{"formula": "AlGa₄Zn₅", "sg": "Pmmn, No. 59", "xc": "r²SCAN", "electrons per atom (filled shells, Zn 3d)": 9.9, "band centre from the Fermi level (filled shells, Zn 3d) [eV]": -7.98, "electrons per atom (filled shells, Ga 4s)": 1.5, "band centre from the Fermi level (filled shells, Ga 4s) [eV]": -6.08, "electrons per atom (filled shells, Ga 4p)": 2.6, "band centre from the Fermi level (filled shells, Ga 4p) [eV]": -3.91}
{"formula": "C18H16N2", "sg": "P-1", "xc": "r²SCAN+rVV10", "electrons per atom (filled shells, C 2p)": 2.8, "band centre from the valence band top (filled shells, C 2p) [eV]": -4.98, "electrons per atom (filled shells, H 1s)": 0.7, "band centre from the valence band top (filled shells, H 1s) [eV]": -5.81, "electrons per atom (filled shells, N 2p)": 3.3, "band centre from the valence band top (filled shells, N 2p) [eV]": -3.55}
{"formula": "NbNiRhTa", "sg": "P4mm, No. 99", "xc": "r²SCAN", "electrons per atom (filled shells, Ta 5d)": 3.9, "band centre from the Fermi level (filled shells, Ta 5d) [eV]": -2.70, "electrons per atom (filled shells, Nb 4d)": 4.3, "band centre from the Fermi level (filled shells, Nb 4d) [eV]": -2.59, "electrons per atom (filled shells, Ni 3d)": 8.8, "band centre from the Fermi level (filled shells, Ni 3d) [eV]": -2.02}
{"formula": "In₃Pd₁₂Pt", "sg": "P4/mmm, No. 123", "xc": "r²SCAN", "electrons per atom (filled shells, Pd 4d)": 9.3, "band centre from the Fermi level (filled shells, Pd 4d) [eV]": -2.51, "electrons per atom (filled shells, Pt 5d)": 9.0, "band centre from the Fermi level (filled shells, Pt 5d) [eV]": -2.69, "electrons per atom (filled shells, In 5s)": 1.1, "band centre from the Fermi level (filled shells, In 5s) [eV]": -6.11}
{"formula": "C₁₅H₁₂N₁₀O₂", "sg": "P1̄, No. 2", "xc": "r²SCAN+rVV10", "electrons per atom (filled shells, C 2p)": 2.5, "band centre from the valence band top (filled shells, C 2p) [eV]": -5.41, "electrons per atom (filled shells, H 1s)": 0.6, "band centre from the valence band top (filled shells, H 1s) [eV]": -6.17, "electrons per atom (filled shells, O 2p)": 4.8, "band centre from the valence band top (filled shells, O 2p) [eV]": -3.43}
{"formula": "Au₂Ga₄Na", "sg": "Pnma, No. 62", "xc": "r²SCAN", "electrons per atom (filled shells, Au 5d)": 9.5, "band centre from the Fermi level (filled shells, Au 5d) [eV]": -5.36, "electrons per atom (filled shells, Ga 4s)": 1.2, "band centre from the Fermi level (filled shells, Ga 4s) [eV]": -6.39, "electrons per atom (filled shells, Ga 4p)": 2.2, "band centre from the Fermi level (filled shells, Ga 4p) [eV]": -3.79}
{"formula": "Sc2Nb4Al3C3", "sg": "C2/c", "xc": "r²SCAN", "electrons per atom (filled shells, C 2p)": 3.2, "band centre from the Fermi level (filled shells, C 2p) [eV]": -3.99}
{"formula": "NbFeNi", "sg": "Imma", "xc": "r²SCAN", "electrons per atom (filled shells, Nb 4d)": 4.4, "band centre from the Fermi level (filled shells, Nb 4d) [eV]": -2.36, "electrons per atom (filled shells, Fe 3d)": 6.7, "band centre from the Fermi level (filled shells, Fe 3d) [eV]": -2.90, "electrons per atom (filled shells, Ni 3d)": 8.8, "band centre from the Fermi level (filled shells, Ni 3d) [eV]": -2.47}
{"formula": "C₄H₄N₂", "sg": "P2₁/c, No. 14", "xc": "r²SCAN+rVV10", "electrons per atom (filled shells, C 2p)": 2.8, "band centre from the valence band top (filled shells, C 2p) [eV]": -5.58, "electrons per atom (filled shells, H 1s)": 0.7, "band centre from the valence band top (filled shells, H 1s) [eV]": -6.30, "electrons per atom (filled shells, N 2p)": 3.6, "band centre from the valence band top (filled shells, N 2p) [eV]": -4.08}
{"formula": "CuIrPt₂", "sg": "Cmmm, No. 65", "xc": "r²SCAN", "electrons per atom (filled shells, Ir 5d)": 7.9, "band centre from the Fermi level (filled shells, Ir 5d) [eV]": -3.26, "electrons per atom (filled shells, Pt 5d)": 8.9, "band centre from the Fermi level (filled shells, Pt 5d) [eV]": -3.70, "electrons per atom (filled shells, Cu 3d)": 9.8, "band centre from the Fermi level (filled shells, Cu 3d) [eV]": -2.14}
{"formula": "C₃₆H₃₀N₄", "sg": "P1̄, No. 2", "xc": "r²SCAN+rVV10", "electrons per atom (filled shells, C 2p)": 2.8, "band centre from the valence band top (filled shells, C 2p) [eV]": -4.94, "electrons per atom (filled shells, H 1s)": 0.7, "band centre from the valence band top (filled shells, H 1s) [eV]": -5.05, "electrons per atom (filled shells, N 2p)": 3.4, "band centre from the valence band top (filled shells, N 2p) [eV]": -3.94}
{"formula": "F₄GaIn", "sg": "C2/c, No. 15", "xc": "r²SCAN+rVV10", "electrons per atom (filled shells, In 5s)": 1.8, "band centre from the valence band top (filled shells, In 5s) [eV]": -1.27, "electrons per atom (filled shells, In 5p)": 0.5, "band centre from the valence band top (filled shells, In 5p) [eV]": -3.37, "electrons per atom (filled shells, Ga 4s)": 0.4, "band centre from the valence band top (filled shells, Ga 4s) [eV]": -8.28}
{"formula": "AlBaIn", "sg": "Pnma, No. 62", "xc": "r²SCAN", "electrons per atom (filled shells, Ba 5p)": 5.9, "band centre from the Fermi level (filled shells, Ba 5p) [eV]": -14.22, "electrons per atom (filled shells, In 5s)": 1.2, "band centre from the Fermi level (filled shells, In 5s) [eV]": -5.89, "electrons per atom (filled shells, In 5p)": 2.6, "band centre from the Fermi level (filled shells, In 5p) [eV]": -2.38}
{"formula": "BaO₉Pu₂Rb₃", "sg": "Cm, No. 8", "xc": "r²SCAN+U", "electrons per atom (filled shells, Rb 4p)": 5.9, "band centre from the valence band top (filled shells, Rb 4p) [eV]": -9.84, "electrons per atom (filled shells, Ba 5p)": 5.9, "band centre from the valence band top (filled shells, Ba 5p) [eV]": -10.85, "electrons per atom (filled shells, Pu 6d)": 1.7, "band centre from the valence band top (filled shells, Pu 6d) [eV]": -3.60}
{"formula": "LaS", "sg": "P6₃/mmc, No. 194", "xc": "r²SCAN+rVV10", "electrons per atom (filled shells, La 5d)": 2.1, "electrons per atom (filled shells, La 4f)": 0.2, "band centre from the Fermi level (filled shells, La 4f) [eV]": -2.83, "electrons per atom (filled shells, S 3p)": 4.5, "band centre from the Fermi level (filled shells, S 3p) [eV]": -4.59}
{"formula": "C₁₅H₁₃CdN₃O₅S", "sg": "P1̄, No. 2", "xc": "r²SCAN+rVV10", "electrons per atom (filled shells, N 2p)": 3.6, "band centre from the valence band top (filled shells, N 2p) [eV]": -4.08, "electrons per atom (filled shells, H 1s)": 0.6, "band centre from the valence band top (filled shells, H 1s) [eV]": -5.81, "electrons per atom (filled shells, Cd 4d)": 10, "band centre from the valence band top (filled shells, Cd 4d) [eV]": -6.30}
{"formula": "MgMn₄O₈", "sg": "R3̄m, No. 166", "xc": "r²SCAN+U", "electrons per atom (filled shells, Mn 3d)": 4.9, "band centre from the valence band top (filled shells, Mn 3d) [eV]": -4.96, "electrons per atom (filled shells, O 2p)": 5.0, "band centre from the valence band top (filled shells, O 2p) [eV]": -4.66}
{"formula": "GeO₅SbY", "sg": "Pbca, No. 61", "xc": "r²SCAN", "electrons per atom (filled shells, Sb 5s)": 1.6, "band centre from the valence band top (filled shells, Sb 5s) [eV]": -5.91, "electrons per atom (filled shells, Sb 5p)": 1.5, "band centre from the valence band top (filled shells, Sb 5p) [eV]": -3.66, "electrons per atom (filled shells, O 2p)": 5.0, "band centre from the valence band top (filled shells, O 2p) [eV]": -3.01}
{"formula": "AuBa₂Zn₃", "sg": "Fmmm, No. 69", "xc": "r²SCAN", "electrons per atom (filled shells, Ba 5p)": 6.0, "band centre from the Fermi level (filled shells, Ba 5p) [eV]": -14.00, "electrons per atom (filled shells, Au 5d)": 9.8, "band centre from the Fermi level (filled shells, Au 5d) [eV]": -4.65, "electrons per atom (filled shells, Zn 3d)": 10, "band centre from the Fermi level (filled shells, Zn 3d) [eV]": -7.47}
{"formula": "CoGaPdTi", "sg": "F4̄3m, No. 216", "xc": "r²SCAN", "electrons per atom (filled shells, Ti 3d)": 2.9, "band centre from the Fermi level (filled shells, Ti 3d) [eV]": -2.42, "electrons per atom (filled shells, Co 3d)": 7.8, "band centre from the Fermi level (filled shells, Co 3d) [eV]": -2.59, "electrons per atom (filled shells, Pd 4d)": 9.2, "band centre from the Fermi level (filled shells, Pd 4d) [eV]": -4.36}
{"formula": "PdRu₂Sc₄Zn", "sg": "R3̄m, No. 166", "xc": "r²SCAN", "electrons per atom (filled shells, Sc 3d)": 1.9, "band centre from the Fermi level (filled shells, Sc 3d) [eV]": -2.08, "electrons per atom (filled shells, Ru 4d)": 7.6, "band centre from the Fermi level (filled shells, Ru 4d) [eV]": -2.00, "electrons per atom (filled shells, Pd 4d)": 9.2, "band centre from the Fermi level (filled shells, Pd 4d) [eV]": -3.91}
{"formula": "NbS₄Se₂Ta₂", "sg": "Cm, No. 8", "xc": "r²SCAN+rVV10", "electrons per atom (filled shells, Ta 5d)": 3.8, "electrons per atom (filled shells, Nb 4d)": 4.0, "electrons per atom (filled shells, Se 4p)": 4.3, "band centre from the Fermi level (filled shells, Se 4p) [eV]": -2.84, "electrons per atom (filled shells, S 3p)": 4.4, "band centre from the Fermi level (filled shells, S 3p) [eV]": -3.34}
{"formula": "FeRhScZr", "sg": "P4mm, No. 99", "xc": "r²SCAN", "electrons per atom (filled shells, Rh 4d)": 8.4, "band centre from the Fermi level (filled shells, Rh 4d) [eV]": -2.98}
{"formula": "AuLa₆Pd₂", "sg": "Immm, No. 71", "xc": "r²SCAN", "electrons per atom (filled shells, La 5d)": 2.2, "band centre from the Fermi level (filled shells, La 5d) [eV]": -1.49, "electrons per atom (filled shells, La 4f)": 0.1, "band centre from the Fermi level (filled shells, La 4f) [eV]": -1.64, "electrons per atom (filled shells, Pd 4d)": 9.2, "band centre from the Fermi level (filled shells, Pd 4d) [eV]": -3.62}